Simulation summary

* TiPd in P21/m: MS-PBEl computed Eg 0.00 eV
* TlCO2H in Pnna, (001) surface, 11.7 Å film: WC computed Eg 3.15 eV
* NiCdF4 (010) in No. 65, 10.4-Å-thick slab: DFT-HSE06 computed Eg 4.13 eV
* VMo3Se7Te in No. 8, sheet, 2-layer slab: HSE06+D3(BJ) computed Eg 0.00 eV
* Cd3BeS2Te2 in No. 160: DFT-HSE06 computed Eg 0.99 eV
* AlAuCa (100) in No. 129, 19.3-Å-thick slab: HSEsol computed Eg 0.00 eV
* ReMoS3Te in No. 6: HISS computed Eg 0.00 eV
* MnPt2Ni9, (0001) film, about 12 Å thick ({111} on the underlying cubic axes), with Fe for the outermost Ni: HISS computed Eg 0.00 eV
* W5Ta4Ti (110) in No. 123, 4.5-Å-thick slab: DFT-r2SCAN computed Eg 0.00 eV
* VB3 in C2/m, (001) surface, 16.5 Å film: DFT-HSE06 computed Eg 0.00 eV
* CmCl3 (10-10) in No. 176, 6.4-Å-thick slab: DFT-r2SCAN computed Eg 3.61 eV
* Ti4Fe2Ir4Pd2Zn3Ga in Fmm2: DFT-HSE06 computed Eg 0.00 eV
* Au3GaSn in P21/m, (100) surface, 10.9 Å film: AM05 computed Eg 0.00 eV
* CaPd2Sn, (001) film, about 11 Å thick (on the ordered crystal's own axes), with Cd for the outermost Ca: DFT-r2SCAN computed Eg 0.00 eV
* Mo2VTaO11 in No. 160, sheet, 2-layer slab: r2SCAN+rVV10 computed Eg 1.21 eV
* Cr9WMo3 in No. 160: HSEsol computed Eg 0.00 eV